Simulation summary

crystal	symmetry	case	method	remark	E_surf [J/m²]
rock-salt PbSe	Fm-3m	(110) surface, 10.8 Å film	r2SCAN	doubtful: it includes the strain energy of another functional's geometry	0.50